At the LDA level, NbPSnW (Imm2, #44) shows a formation energy from the elements of -0.22 eV atom⁻¹.
As measured, N2 (face-centred cubic, Pa-3) has a density of 1.026 g/cm³ (single crystal). According to r2SCAN+D3(BJ), N (Immm) has a cell length b of 4.638 angstrom, a volumetric mass density of 1.195 g/cm³, a mean nearest-neighbour distance of 1.107 angstrom, a smallest first-neighbour distance of nitrogen of 1.107 angstrom and a longest center-to-vertex distance in the N coordination polyhedron of 1.107 angstrom.